DFT results

According to DFT-PBE, La2FeAlO6 [P4/mmm, no. 123] (under an applied pressure of 20 GPa) has an a of 3.718 Å, a c of 7.479 Å, a density ρ of 7.335 g/cm^3, an average nearest-neighbour interatomic distance of 2.008 Å, a shortest La nearest-neighbour distance of 2.629 Å and a maximum distance from La to its first-shell neighbors of 2.641 Å.

According to DFT-PBE, Ba2RuNbO6 [P4/mmm] (+3% biaxial strain in the (001) plane) has an a of 4.225 Å, a c of 7.981 Å, a density ρ of 6.581 g/cm^3, an average nearest-neighbour interatomic distance of 2.197 Å, a shortest O nearest-neighbour distance of 1.942 Å and a maximum distance from O to its first-shell neighbors of 2.112 Å.

According to DFT-PBEsol, ZnSnPAs [P3m1] has an a of 4.033 Å, a c of 6.707 Å, a density ρ of 5.098 g/cm^3 and an average nearest-neighbour interatomic distance of 2.450 Å.

According to DFT-PBE, InAl2N3 [Cm, no. 8] (-1.6% (100) biaxial strain) has an a of 12.18 Å, a b-axis length of 3.202 Å, a c of 7.621 Å, a density ρ of 4.854 g/cm^3, an average nearest-neighbour interatomic distance of 1.931 Å and a shortest Al nearest-neighbour distance of 1.857 Å.

At the DFT-r2SCAN level, V2AlC MAX phase [P63/mmc] (+1% biaxial strain in the (0001) plane) shows an a of 2.916 Å, a c of 13.04 Å, a density ρ of 4.874 g/cm^3, an average nearest-neighbour interatomic distance of 2.196 Å, a shortest Al nearest-neighbour distance of 2.727 Å and a maximum distance from Al to its first-shell neighbors of 2.916 Å. When unstrained V2AlC (MAX phase, P63/mmc) is measured, a = 2.91, c = 13.1 Å (single crystal). When unstrained V2AlC (P63/mmc) is measured, the density is 4.81 g/cm³ (polycrystal).

At the DFT-PBEsol level, PtNiSi2 [Pmc21] (at 10 GPa) shows an a of 3.393 Å, a b-axis length of 5.688 Å, a c of 5.269 Å, a density ρ of 10.12 g/cm^3, an average nearest-neighbour interatomic distance of 2.285 Å and a shortest Si nearest-neighbour distance of 2.256 Å.

According to DFT-PBEsol, WMoO6 [P21] (-2.25% uniaxial strain along [010]) has an a of 3.914 Å, a b-axis length of 7.315 Å, a c of 7.574 Å, a density ρ of 5.755 g/cm^3, an average nearest-neighbour interatomic distance of 1.771 Å and a shortest W nearest-neighbour distance of 1.764 Å.

At the r2SCAN+D3(BJ) level, H12CuSnN2O6 [P-1, no. 2] (-1.5% (100) biaxial strain) shows an a of 4.815 Å, a b-axis length of 5.429 Å, a c of 6.505 Å, a density ρ of 3.283 g/cm^3, an average nearest-neighbour interatomic distance of 1.093 Å and a shortest Sn nearest-neighbour distance of 2.049 Å.

According to PBE+D3(BJ), 3R-MoSSe [R3m] (at 3 GPa) has an a of 3.189 Å, a c of 17.79 Å, a density ρ of 6.580 g/cm^3, an average nearest-neighbour interatomic distance of 2.432 Å, a shortest Se nearest-neighbour distance of 2.514 Å and a maximum distance from Se to its first-shell neighbors of 2.514 Å.

According to PBE+D3(BJ), 3R-NbSe2 has an a of 3.422 Å, a c of 18.62 Å, a density ρ of 6.618 g/cm^3 and an average nearest-neighbour interatomic distance of 2.593 Å. In the lab, it shows a = 3.45, c = 18.88 Å (3R, phase reported at Nb excess x about 0.11). In the lab, NbSe2 (hexagonal, P63/mmc) shows a density of 6.3 g/cm³ (298 K).

At the DFT-PBEsol level, MnFe2Pt4Ni5 [P4mm, no. 99] (ε_[001] = +3%, uniaxial) shows an a of 3.719 Å, a c of 10.92 Å, a density ρ of 13.64 g/cm^3, an average nearest-neighbour interatomic distance of 2.555 Å, a shortest Pt nearest-neighbour distance of 2.630 Å and a maximum distance from Pt to its first-shell neighbors of 2.685 Å.

At the DFT-r2SCAN level, VMo2NbO8 [Pmmm] (remark: doubtful) shows an a of 2.798 Å, a b-axis length of 6.796 Å, a c of 6.875 Å, a density ρ of 5.890 g/cm^3, an average nearest-neighbour interatomic distance of 1.967 Å and a shortest V nearest-neighbour distance of 1.961 Å.

At the DFT-r2SCAN level, ordered Cs0.5Rb0.5TlCl3 [F-43m, no. 216] shows an a of 11.13 Å, a density ρ of 4.046 g/cm^3 and an average nearest-neighbour interatomic distance of 2.906 Å.

At the DFT-PBEsol level, Ge5SnSiC5 [Pm, no. 6] (ε_[010] = -0.5%, uniaxial) shows an a of 6.163 Å, a b-axis length of 3.233 Å, a c of 8.340 Å, a density ρ of 5.698 g/cm^3, an average nearest-neighbour interatomic distance of 1.928 Å and a shortest C nearest-neighbour distance of 1.563 Å.

At the DFT-PBEsol level, a 2D slab of AlTaSe2Te2 (uniaxial ε = -1.5% along the shortest lattice translation) shows an a of 3.345 Å, a b-axis length of 6.775 Å, an average nearest-neighbour interatomic distance of 2.607 Å, a thickness excluding van der Waals radii of 3.439 Å, a shortest Te nearest-neighbour distance of 2.803 Å and a maximum distance from Te to its first-shell neighbors of 2.870 Å.

At the DFT-PBE level, Ni6Si4P [P21/m] shows an a of 5.798 Å, a b-axis length of 3.172 Å, a c of 14.57 Å and an angle between the a and c axes of the conventional cell of 93.70 deg.